Computed values

transition-state theory on optB88-vdW//r2SCAN+rVV10 (no better than guessing on published processes) run on amorphous MoO3 with 4.1 OH per nm² (a model of molybdenum's native oxide) versus amorphous SiO2 with 4.1 OH per nm², initial uptake of trichloro(cyclopentadienyl)hafnium with no inhibitor, precursor at 10 Pa (remark: r2SCAN+rVV10 missed its lab check on sticking probabilities; first steps on ideal surfaces, not a film's selectivity; one patch of a glass that a learned potential made; the slab has a lower form; this approach missed its lab check on selectivity; uptake on SiO2 may be too low) finished: log10 of the uptake rate on oxidised Mo over that on SiO2 (150 °C) = -1.1, log10 of the uptake rate on oxidised Mo over that on SiO2 (250 °C) = -0.6, log10 of the uptake rate on oxidised Mo over that on SiO2 (350 °C) = 0.0